| Formula | Symmetry | Case | Method | Remark | Result |
|---|---|---|---|---|---|
| clean (111) surface of Cu2O | - | surface Cu atom (bonded to 2 O; 0.9 Å below the adsorbate-free surface's top heavy atom; one of 2 alike) beside reacted trisilylamine (split into H8NSi3 (on Cu and O) and H (on Cu)), coverage 0.81 per nm² | r²SCAN on r²SCAN+rVV10 geometries | another termination may be more stable; the surface is metastable, as it has a lower form; other products may be lower | ground-state QTAIM charge of Cu 0.51 e; Bader charge of Cu with the core hole (hole charge included) 1.06 e; range (max − min) of Cu 2p3/2 shifts over like atoms in the initial-state approximation 0.16 eV |
| corundum (aluminum(III) oxide) | - | N–Cu defect pair (N_{O}–Cu_{i}), charge 0, atom: Cu with 1 N at 1.92 Å, 5 O at 2.04 to 2.18 Å and 2 Al at 2.16 to 2.20 Å, part of the defect | r2SCAN | - | Cu Bader charge q (ground state) 0.48 e |
| bare Cu(100) | - | surface Cu atom (bonded to 8 Cu, and to N of the adsorbate; 0.1 Å above the adsorbate-free surface's top heavy atom) beside reacted N2O (split into N2 (on Cu) and O (on Cu)), coverage 0.99 per nm² | r²SCAN on r²SCAN+rVV10 geometries | other products may be lower | ground-state QTAIM charge of Cu 0.19 e; Bader charge of Cu with the core hole (hole charge included) 0.65 e |
| RuAl | Pm-3m | Cu on Ru's site, CsCl type structure, 108-site supercell | r2SCAN | - | Bader charge on Cu -0.72 e; minimum Cu-Al distance 2.64 Å; displacement of Cu from the ideal lattice site 0.00 Å; nearest-neighbour coordination of copper 14; V_rel -0.8 Å3; one-third of the trace of the elastic dipole tensor -1.0 eV |